Simulation summary

LaCuW2O8 (P-1), at 300 K
functional: r²SCAN
upper cut-off frequency enclosing 50% of the integrated spectral thermal conductivity κ(ω): 38 cm⁻¹
upper cut-off frequency enclosing 90% of the integrated spectral thermal conductivity κ(ω): 130 cm⁻¹

BaMn2P2 (I4/mmm, #139), at 600 kelvin
functional: r²SCAN
upper cut-off frequency enclosing 50% of the integrated spectral thermal conductivity κ(ω): 61 cm⁻¹
upper cut-off frequency enclosing 90% of the integrated spectral thermal conductivity κ(ω): 158 cm⁻¹

ScSe2 (C2/m), at 600 K
functional: r²SCAN
upper cut-off frequency enclosing 50% of the integrated spectral thermal conductivity κ(ω): 51 cm⁻¹
upper cut-off frequency enclosing 90% of the integrated spectral thermal conductivity κ(ω): 143 cm⁻¹

Mg6SeS5 (C2/m, #12), at 600 kelvin
functional: r²SCAN
upper cut-off frequency enclosing 50% of the integrated spectral thermal conductivity κ(ω): 65 cm⁻¹
upper cut-off frequency enclosing 90% of the integrated spectral thermal conductivity κ(ω): 209 cm⁻¹

K3BiSe3 (P2_13, #198), at 300 kelvin
functional: r2SCAN+rVV10
upper cut-off frequency enclosing 50% of the integrated spectral thermal conductivity κ(ω): 21 cm⁻¹
upper cut-off frequency enclosing 90% of the integrated spectral thermal conductivity κ(ω): 56 cm⁻¹

defect chalcopyrite ZnIn2Te4, at 300 kelvin
functional: r2SCAN+rVV10
upper cut-off frequency enclosing 50% of the integrated spectral thermal conductivity κ(ω): 29 cm⁻¹
upper cut-off frequency enclosing 90% of the integrated spectral thermal conductivity κ(ω): 55 cm⁻¹

GaAlN2 (P3m1), at 600 K
functional: r²SCAN
upper cut-off frequency enclosing 50% of the integrated spectral thermal conductivity κ(ω): 115 cm⁻¹
upper cut-off frequency enclosing 90% of the integrated spectral thermal conductivity κ(ω): 303 cm⁻¹

Ba11In6O3 (I4/mcm, #140), at 300 kelvin
functional: r²SCAN
upper cut-off frequency enclosing 50% of the integrated spectral thermal conductivity κ(ω): 23 cm⁻¹
upper cut-off frequency enclosing 90% of the integrated spectral thermal conductivity κ(ω): 151 cm⁻¹